Simulation summary

Calculations on AlGa3PAs2Sb (#1) with SCAN (remark: doubtful: it includes the strain energy of another functional's geometry) yield a mixing energy relative to Ga4PAs2Sb and Al4PAs2Sb in the I-4 structure of 2.974 meV atom⁻¹.